DFT results

compound	symmetry	case	method	remark	result
thallium niobate (TlNbO3)	P4mm	-	r²SCAN+rVV10	-	atomic volume 15 Å3/atom
Hf6N5	C2/m	-	r²SCAN, for the best-conducting or the mean polarisation	above a zero of ε1 at 0.99 eV that is too damped to count	energy of the first plasmon for the polarisation of highest conductivity or averaged over polarisations 19.20 eV
CdTc2O8	P-3m1	-	optB86b-vdW	-	formation enthalpy -1.5 eV/atom
AuLa5Te4	I4/m	(1 0 0) facet	DFT-r2SCAN	-	surface energy γ 0.7 J/m^2
Pt5Mg6H7	C2/m	-	DFT-r2SCAN	-	bulk modulus B_0 101 GPa
Be2Fe3Si3	P4/mmm	-	DFT-PBEsol	-	atomic volume 10 Å3/atom
BaMgCdAs2	P4/nmm	carriers: both	DFT-HSE06	-	HSE06 conduction-band effective mass in the light-mass direction 0.23 m0; HSE06 electron effective mass along the heaviest direction 2.23 m0; assured electron DOS mass m_de calculated with the HSE06 hybrid functional 0.46 m0; n-type Fermi surface complexity factor N_v*K* from HSE06 1.7; assured electron Fermi-surface complexity factor N_v*K* at the HSE06 level 1.7; smallest HSE06-calculated vertical energy difference between the electron band and the next band near the CB edge 0.06 eV
Al17Cu12	I-43m	wavelength: 1240, thickness: 10	r²SCAN, from the optical spectrum	-	free-carrier plasma frequency ω_p 5.59 eV
TaMg2Cu3O6	C2/m	temperature: 300	Boltzmann equation in PET-MAD, on a structure that the potential relaxed and DFT didn't	-	wave-like tunneling fraction of κ_L at 300 K from the Boltzmann transport equation with a machine learning potential 5.95 %; four-phonon scattering fraction for heat-carrying phonons at 300 K (BTE, MLIP) 19.2 %; cutoff MFP giving half of the total lattice thermal conductivity at 300 K by the BTE with a machine-learned force field 13.9 nm; a-axis lattice thermal conductivity at 300 K (BTE, machine-learned potential) 4.44 W/(m K); lattice contribution to the thermal conductivity along b at 300 K (Boltzmann transport, ML interatomic potential) 3.08 W/(m K); κ_L,c(300 K) from MLIP + phonon BTE 8.27 W/(m K)
half-Heusler BiCoHf	F-43m	-	DFT-r2SCAN	-	bulk modulus B_0 136 GPa
ScVC2	Pnma	-	DFT-r2SCAN	-	ρ(300 K) for 8 nm × 8 nm wire (r2SCAN, SOC-corrected where applicable) 50.4 micro-ohm cm; Drude momentum relaxation time of electrons at 300 K in r2SCAN, with any spin-orbit coupling correction included 13.3 fs; ρ_ph(77 K) from Ziman's formula (r2SCAN, with any SOC correction) 1.71 micro-ohm cm; ω_p (r2SCAN + SOC correction, if any) 3.06 eV; relative temperature coefficient of the electron-phonon resistivity, d(ln ρ)/dT, at 300 K 0.506 % per K; ρ_max/ρ_min over directions (r2SCAN, SOC-corrected where applicable) 1.41
GaZnSiAs3	Cm	-	DFT-r2SCAN	-	magnetic moment per atom 0.0 μB/atom
Sn3Zr5S	P63/mcm	-	DFT-r2SCAN	-	formation enthalpy -1.0 eV/atom
TcTi3O	P4/mmm	-	DFT-r2SCAN	-	mass density 6.43 g/cc; energy relative to the most stable decomposition products -17 meV/atom; cohesive energy (E_coh) 6.05 eV/atom; total DOS at the Fermi energy 0.52 per eV per atom
ZnMgS2	Pmn21	-	ensemble Monte Carlo (on r²SCAN's valleys corrected by HSE06)	-	(v_peak − v_d(2E_peak))/v_peak for electrons 21 %; maximum of the electron velocity–field curve 1.86 10⁷ cm/s; field E at which electron v_d reaches 90% of v_max 92 kV/cm; MC-simulated electron mobility μ_n along the applied field 330 cm²/(V s); field strength at which the electron drift velocity v_d peaks 130 kV/cm; average carrier energy for electrons under a 100 kV/cm applied field 0.192 eV
Mn2BiO5	Pbam	temperature: 300	r²SCAN+U	-	4-phonon to total scattering rate ratio τ_4ph⁻¹/τ_tot⁻¹ for heat-carrying modes (phonon BTE, r2SCAN+U, 300 K) 5.9 %; thermal-conductivity-weighted median phonon mean free path Λ_50 at 300 K (Boltzmann transport, r2SCAN with Hubbard U) 45.6 nm
defect chalcopyrite Al2HgTe4	-	(1 0 0) facet	r²SCAN+rVV10	-	surface energy γ 0.5 J/m^2
NaAu3Ga4S8	Pbam	-	r²SCANh	-	formation enthalpy -0.7 eV/atom
Rb2Hf3O8	P-1	-	DFT-HSE06	-	calculated energy gap 5.5 eV
ZnAg2GeTe4	I-4	temperature: 300	Boltzmann equation in r²SCAN+rVV10	-	Tr(κ_L)/3 at 300 K from DFT (r2SCAN) and the Boltzmann transport equation 1.24 W/(m K); smallest eigenvalue of the κ_L tensor at 300 K (r2SCAN-BTE) 1.24 W/(m K); lattice thermal conductivity anisotropy ratio κ_max/κ_min at 300 K (BTE, r2SCAN) 1.00; average phonon linewidth-to-frequency ratio at 300 K from the Boltzmann transport equation with r2SCAN 3.97 %; off-diagonal fraction κ_OD/κ_L at 300 K (BTE, r2SCAN) 7.20 %
SnIr2Pa2	P4/mbm	-	DFT-r2SCAN	-	shear modulus μ 53 GPa; tensile modulus 144 GPa
Ti6SiC4	Cmcm	-	DFT-r2SCAN	-	hyperbolic bandwidth 0.00 eV; chroma in the L*a*b* color space 2; lightness L* 76; CIELAB a* 2; yellowness (b*) -1; lowest principal plasma energy 2.18 eV
B3 beryllium telluride	-	carriers: both	PBEsol, with HSE06's band energies	-	electron mobility along the highest-mobility axis (full matrix elements) 430 cm²/(V s); electron weighted mobility μ_w (mobility × DOS mass^(3/2)) 410 cm²/(V s); electron momentum relaxation time 89 fs; absolute value of the Seebeck coefficient S at n = 10¹⁸ cm⁻³ (n-type, same model) 430 μV K⁻¹; acoustic phonon contribution to electron resistivity (to the nearest 5%) 35 %; conduction-band density-of-states mass from the HSE06 band structure 0.98 m0
Al2MgSiP4	Pmn21	(0 1 0) facet	r²SCAN+rVV10	-	ionization potential (IP) 5.8 eV